Within DFT (PBEsol), the neutral Pt vacancy (site 3 of 3) in tetragonal PdPt5 (space group P4/mmm) (Pt-rich environment, 24 atoms per supercell) is found to have a defect formation energy of 1.06 eV.
A neutral Co vacancy (next to 4 Ni and 8 Pt) in Co3Pt4Ni (space group I4/mmm) (32-atom cell, from the pure elements) was studied in r2SCAN+rVV10, where its defect formation energy equals 1.21 eV.
A neutral C antisite on the Si site (next to 1 C) in monoclinic SnSi4C2Ge3 (space group Cm) (relative to the pure elements, supercell of 30 atoms) was studied in DFT-LDA (remark: doubtful: it includes the strain energy of another functional's geometry), where its defect formation energy equals 2.33 eV.
The neutral S vacancy (site 2 of 4) in trigonal SnHfS4 (space group P-3m1) (relative to the pure elements, supercell of 36 atoms) was studied in vdW-DF2 (remark: doubtful: it includes the strain energy of another functional's geometry), where its defect formation energy equals 4.12 eV.
Within DFT (PBEsol), a neutral Sb antisite on the As site (site 1 of 4) in orthorhombic Al3In4As4Sb3 (space group Imm2) (relative to the pure elements, supercell of 28 atoms) is found to have a defect formation energy of 0.42 eV.
Within MACE-MPA-0 (machine-learned potential), a neutral As antisite on the Al site (site 2 of 2) in rhombohedral Al4Ga3As7 (space group R3) (relative to the pure elements, supercell of 28 atoms) is found to have a defect formation energy of 1.85 eV.
Within HSE06 hybrid DFT, a neutral Sc-on-Pt antisite in CaScPt2Ga2 (space group P-3m1) (36-atom cell, from the pure elements) (remark: doubtful: it includes the strain energy of another functional's geometry) is found to have a defect formation energy of 2.82 eV.
Within HSE06 hybrid DFT, the neutral Si vacancy (next to 4 Ir) in cubic Ir3Si7 (space group Im-3m) (Ir-rich environment, 40 atoms per supercell) (remark: doubtful: it includes the strain energy of another functional's geometry) is found to have a defect formation energy of 0.81 eV.
The neutral C interstitial in tetragonal Al3CuRu2 (space group P4/nmm) (relative to the pure elements, supercell of 24 atoms) was studied in r2SCAN+SOC (remark: doubtful: it includes the strain energy of another functional's geometry), where its defect formation energy equals 3.35 eV.
The neutral C interstitial in rhombohedral In3Te (space group R-3m) (relative to the pure elements, supercell of 28 atoms) was studied in BEEF-vdW (remark: doubtful: it includes the strain energy of another functional's geometry), where its defect formation energy equals 3.04 eV.
Within r2SCAN meta-GGA, the neutral Zr vacancy (6-fold site) in monoclinic Sn2GaZr5 (space group C2/c) (relative to the pure elements, supercell of 32 atoms) is found to have a defect formation energy of 2.32 eV.
A neutral In vacancy in Hf4InGa (space group P4/mcc) (24-atom cell, from the pure elements) was studied in PET-OMAD-S (machine-learned potential), where its defect formation energy equals 1.58 eV.
A neutral Al vacancy (site 1 of 2) in TaAl2 (space group Pnma) (24-atom cell, Ta-rich) was studied in HSE06 hybrid DFT (remark: doubtful: it includes the strain energy of another functional's geometry), where its defect formation energy equals 1.77 eV.
The neutral Zn vacancy (site 3 of 4) in trigonal Zn8IrMg3 (space group P3m1) (relative to the pure elements, supercell of 36 atoms) was studied in r2SCAN meta-GGA, where its defect formation energy equals 0.37 eV.
Within DFT (PBEsol), a neutral Sn interstitial in La2Pd6BSn (space group C2/m) (30-atom cell, from the pure elements) is found to have a defect formation energy of 0.25 eV.
The neutral La vacancy (next to 4 Ge and 3 In) in orthorhombic InLa2Ge (space group Amm2) (relative to the pure elements, supercell of 28 atoms) was studied in PET-OMAD-S (machine-learned potential), where its defect formation energy equals 2.30 eV.
Within PET-OMat-S (machine-learned potential), the neutral Sc vacancy (site 2 of 3) in tetragonal In4ZrSc5 (space group P4/mmm) (relative to the pure elements, supercell of 40 atoms) is found to have a defect formation energy of 1.45 eV.
Within r2SCAN meta-GGA, the neutral Hg vacancy (site 2 of 4) in trigonal Zn3Hg4CdS8 (space group P3m1) (relative to the pure elements, supercell of 48 atoms) is found to have a defect formation energy of 2.33 eV.
The neutral Ti vacancy (11-fold site) in orthorhombic Ti5GeSi2 (space group Fmmm) (relative to the pure elements, supercell of 32 atoms) was studied in r2SCAN+SOC (remark: doubtful: it includes the strain energy of another functional's geometry), where its defect formation energy equals 2.86 eV.
A neutral Te vacancy (site 1 of 3) in Sb3AsTe3 (space group C2/m) (42-atom cell, from the pure elements) was studied in PET-OMAD-S (machine-learned potential) (remark: doubtful: it includes the strain energy of another functional's geometry), where its defect formation energy equals 1.70 eV.
A neutral Zr vacancy (next to 6 Bi, 1 Hf and 3 Zr) in HfZr3Bi4 (space group Pmmn) (32-atom cell, from the pure elements) was studied in r2SCAN meta-GGA, where its defect formation energy equals 2.21 eV.
The neutral P vacancy in rhombohedral Ba2PI (space group R-3m) (relative to the pure elements, supercell of 28 atoms) was studied in PET-OMat-S (machine-learned potential), where its defect formation energy equals 3.16 eV.
Within r2SCAN+rVV10, the neutral Pd vacancy (site 3 of 4) in tetragonal Pd9MoMg2 (space group P4/mmm) (relative to the pure elements, supercell of 48 atoms) is found to have a defect formation energy of 1.64 eV.
The neutral La vacancy in tetragonal ZnCdLa2As2O2 (space group P-4m2) (relative to the pure elements, supercell of 32 atoms) was studied in r2SCAN meta-GGA, where its defect formation energy equals 8.76 eV.
The neutral Hg vacancy (next to 4 Se) in monoclinic Hg2Cd2SSe3 (space group Pm) (relative to the pure elements, supercell of 32 atoms) was studied in DFT-LDA (remark: doubtful: it includes the strain energy of another functional's geometry), where its defect formation energy equals 2.56 eV.
Within DFT (PBEsol), a neutral Au vacancy (next to 4 Mg and 5 Sc) in MgSc3Au2 (space group Pmc21) (24-atom cell, from the pure elements) is found to have a defect formation energy of 2.56 eV.
Within HSE06 hybrid DFT, the neutral In vacancy (site 1 of 2) in monoclinic AlGaInSb3 (space group Pm) (relative to the pure elements, supercell of 48 atoms) (remark: doubtful: it includes the strain energy of another functional's geometry) is found to have a defect formation energy of 2.51 eV.
The neutral Pb vacancy (next to 3 S, 2 Se and 1 Te) in monoclinic Pb8S5SeTe2 (space group P2/m) (relative to the pure elements, supercell of 32 atoms) was studied in PET-OMat-S (machine-learned potential), where its defect formation energy equals 1.68 eV.
Within DFT (PBEsol), a neutral Mg-on-Pd antisite (site 3 of 5) in MgZr3Pd12 (space group P4/mmm) (32-atom cell, from the pure elements) is found to have a defect formation energy of 0.95 eV.
The neutral Ru vacancy in tetragonal Ru2CaP2 (space group I4/mmm) (relative to the pure elements, supercell of 25 atoms) was studied in SOGGA (remark: doubtful: it includes the strain energy of another functional's geometry), where its defect formation energy equals 2.15 eV.
The neutral In vacancy (next to 3 As and 1 Sb) in monoclinic Al5In2As4Sb3 (space group Cm) (relative to the pure elements, supercell of 42 atoms) was studied in r2SCAN meta-GGA (remark: doubtful), where its defect formation energy equals 1.40 eV.
Within HSE06 hybrid DFT, the neutral O vacancy (site 2 of 2) in tetragonal Nb5SrO8 (space group P4/m) (relative to the pure elements, supercell of 28 atoms) (remark: doubtful: it includes the strain energy of another functional's geometry) is found to have a defect formation energy of 5.71 eV.